DFT-HSE06 run on CdTe, Ir(Cd) finished: minimum Ir–Te interatomic distance in charge state +2 = 2.56 Å, displacement of Ir from the lattice site in charge state +2 = 0.05 Å, minimum Ir–Te interatomic distance in charge state +1 = 2.57 Å, displacement of Ir from the lattice site in charge state +1 = 0.27 Å